DFT results

r2SCAN+rVV10 run on monoclinic Cs4BrClF2 (P2/m) finished: electron density of states mass = 0.41 m_e, effective density of conduction states at 300 K = 6.6e+18 per cm³, distance to the next conduction band = 0.13 eV, hole mass = 4.5 m_e, hole density of states mass = 7.4 m_e, effective density of valence states at 300 K = 5.1e+20 per cm³